r2SCAN meta-GGA predicts that Ge7Si9 [Cm] has a calculated largest energy gap near the Fermi level of 0.700 eV and a calculated E_LUMO − E_HOMO of 0.700 eV. HSE06 hybrid DFT predicts that IrRu2Sc3 [P-3m1] has a mean density of states in a window of roughly ±0.4 eV centred on E_F of 0.423 states/eV per atom.